DFT results

At the GGA-PBEsol level, Ir3Pt [P4/mmm, No. 123] shows a density of states within about 0.4 eV of the Fermi energy of 1.047 states/eV per atom.
At the GGA-PBEsol level, Mn3GeC [R-3m, No. 166] shows a density of states within about 0.4 eV of the Fermi energy of 0.738 states/eV per atom, a spin polarization near the Fermi level of -26.71 % and a max. atomic spin moment ms of 0.892 μB.
At the HISS level, IrPtSi [F-43m, No. 216] shows a density of states within about 0.4 eV of the Fermi energy of 0.208 states/eV per atom.
At the HSE level, BaTiP2 [P4/nmm, No. 129] shows a density of states within about 0.4 eV of the Fermi energy of 0.086 states/eV per atom.
At the r²SCAN level, the neutral V_Mo defect (site 2 of 5) in WMo11 [Immm, No. 71] (periodic cell with 24 atoms) shows a density of states within about 0.4 eV of the Fermi energy of 0.635 states/eV per atom.
According to HISS, a neutral H interstitial in La3Ti4O12 [Amm2] (38-atom cell) has a density of states within about 0.4 eV of the Fermi energy of 0.207 states/eV per atom.
At the MS0 level, In2Ga2N3As [R3m] shows a density of states within about 0.4 eV of the Fermi energy of 0.068 states/eV per atom.
According to HSEsol, the Au_Ag defect (site 4 of 5) in Ag5Al7 [Pm, No. 6] (substitution level 1/10) has a density of states within about 0.4 eV of the Fermi energy of 0.271 states/eV per atom.
At the r²SCAN level, the neutral V_Sc defect (next to 4 In and 8 Sc) in Sc6ZnIn [P4/mmm, No. 123] (periodic cell with 32 atoms) shows a density of states within about 0.4 eV of the Fermi energy of 1.268 states/eV per atom.
At the LDA level, CrRu2Sn [Fm-3m, No. 225] (remark: not the ground state) shows a density of states within about 0.4 eV of the Fermi energy of 0.686 states/eV per atom, a spin polarization near the Fermi level of 88.46 %, a max. atomic spin moment ms of 2.216 μB, a magnetocrystalline anisotropy energy (MAE, easy axis positive) of 0.000 meV per atom, a volumetric magnetocrystalline anisotropy Kmc (positive for easy axis, negative for easy plane) of 0.000 MJ/m³ and an atomic orbital magnetic moment (most magnetic element) of -0.006 μB.
At the vdW-DF level, the neutral V_Mn defect (next to 4 Nb and 4 Ti) in Ti2NbMn3 [P4/mmm, No. 123] (periodic cell with 24 atoms) shows a density of states within about 0.4 eV of the Fermi energy of 0.957 states/eV per atom, a spin polarization near the Fermi level of -31.58 %, a net μ_spin per cell of 5.549 μB and a max. atomic spin moment ms of 1.952 μB.
According to SCAN+rVV10, the neutral Al_Ir defect (8-fold site) in TaIr5Al4 [P4/mmm, No. 123] (periodic cell with 40 atoms) has a density of states within about 0.4 eV of the Fermi energy of 0.219 states/eV per atom.
According to r²SCAN+SOC, Ag substituting for Rh (site 1 of 2) in La8Rh5Co [I-4] (1 in 10) has a density of states within about 0.4 eV of the Fermi energy of 0.598 states/eV per atom.
According to BEEF-vdW, the Hf_Cu defect in orthorhombic SrCuO2 (substitution level 1/8) has a density of states within about 0.4 eV of the Fermi energy of 0.295 states/eV per atom.
At the HSE06+D3(BJ) level, Pt3S3TeSe2 [Cm, No. 8] shows a density of states within about 0.4 eV of the Fermi energy of 0.140 states/eV per atom and a mixing energy relative to PtSSe and PtSTe in the Cm structure of -4.059 meV per atom.
According to GGA-PBEsol, Ca4MgGa3 [P4/mmm, No. 123] has a density of states within about 0.4 eV of the Fermi energy of 0.485 states/eV per atom.
According to OFR2, a neutral Ca-on-Ga antisite (8-fold site) in CaIrGa3 [I4mm] (25-atom cell) has a density of states within about 0.4 eV of the Fermi energy of 0.462 states/eV per atom.
According to LDA, ordered Mg2PtIn0.5Al0.5 [P-6m2, No. 187] has a density of states within about 0.4 eV of the Fermi energy of 0.297 states/eV per atom.
According to HSE, AgTeCl3F3 [Fmm2, No. 42] has a density of states within about 0.4 eV of the Fermi energy of 0.154 states/eV per atom.
At the LDA level, PbO2 [Pnma] (remark: doubtful: the average over energy may be far from the value at the Fermi level itself, and can even change the other way) shows a density of states within about 0.4 eV of the Fermi energy of 0.549 states/eV per atom.
According to GGA-PBEsol, a neutral Ca vacancy in Ca2Ag3Ga4Al [P-4m2] (30-atom cell) has a density of states within about 0.4 eV of the Fermi energy of 0.449 states/eV per atom.
At the LDA level, the neutral O_i defect in Ca4CuGa [I422, No. 97] (periodic cell with 24 atoms) shows a density of states within about 0.4 eV of the Fermi energy of 0.832 states/eV per atom.
At the GGA-PBEsol level, Ti2W10Al3Cu [Fmm2, No. 42] shows a density of states within about 0.4 eV of the Fermi energy of 0.788 states/eV per atom and a mixing energy relative to TiW5Al2 and TiW5Cu2 in the P-4m2 structure of 16.24 meV per atom.
According to GGA-PBEsol, the Pd_V defect in D022 VAl3 (substitution level 1/9) has a density of states within about 0.4 eV of the Fermi energy of 0.337 states/eV per atom.